First-principles data

r²SCAN+rVV10 run on MnVP2O8F2 in P-1, triclinic, neutral oxygen-site vacancy (site 2 of 4), 28-atom supercell, elemental reference states (remark: doubtful: it includes the strain energy of another functional's geometry) finished: E_form = 2.58 eV
SOGGA run on YZnAsO(11-20) surface in R-3m, rhombohedral, slab thickness = 7.8 Å finished: CBM depth below vacuum = 2.96 eV
r²SCAN+SOC run on Ba2Pt5Au5 in Pmmm, orthorhombic finished: average DOS within approximately ±0.4 eV of the Fermi level = 0.453 states/eV per atom
DD-RSH-CAM run on zinc-blende magnesium selenide in F-43m, cubic, rhodium incorporated on the magnesium sublattice, 6.25% Rh doping finished: calculated widest band gap in the vicinity of the Fermi level = 3.701 eV, calculated occupied-unoccupied gap = 3.701 eV, M_tot per cell = 3 Bohr magnetons, largest local magnetic moment (spin contribution) = 2.140 Bohr magnetons [observed: undoped MgSe (zinc blende, F-43m): band gap 4.05 eV (300 K)]
r²SCAN run on Mo2Si3C5 in Imm2, orthorhombic finished: average DOS within approximately ±0.2 eV of the Fermi level = 0.300 states/eV per atom
PBEsol run on RbSr2BiO5 in Immm, orthorhombic (remark: without LO-TO splitting) finished: highest phonon wavenumber at q = 0 (without LO–TO splitting) = 586 1/cm
HSE12 run on Ca2PdAu in P4/mmm, tetragonal, neutral hydrogen in an interstitial position, calculated in a cell of 32 atoms finished: average DOS within approximately ±0.4 eV of the Fermi level = 0.365 states/eV per atom
BLYP run on monostrontium ruthenate in I4/mcm, tetragonal, germanium incorporated on the oxygen sublattice (6-fold site), 1 out of 24 (remark: doubtful: it includes the strain energy of another functional's geometry) finished: ΔE_sub = 6.06 eV
rVV10 run on PtTeSe4 in C2/m, monoclinic, arsenic incorporated on the selenium sublattice (2-fold site), 1 out of 24 finished: average DOS within approximately ±0.4 eV of the Fermi level = 0.377 states/eV per atom
r²SCAN run on CaCrMnP2 in I-4m2, tetragonal finished: average DOS within approximately ±0.4 eV of the Fermi level = 0.452 states/eV per atom, spin polarization near the Fermi level = -21.14 %, largest local magnetic moment (spin contribution) = 2.158 Bohr magnetons
PBEsol run on Au3Ag4Sn2(0 0 1) surface in C2/m, monoclinic, slab thickness = 16.7 Å finished: vacuum work function = 4.70 eV
PET-OMAD-S (machine-learned potential) run on Pb2GeTeSe2 in C2/m finished: Pb2GeTe3–Pb2GeSe3 mixing energy (Immm endmembers as reference) = -1.017 meV atom⁻¹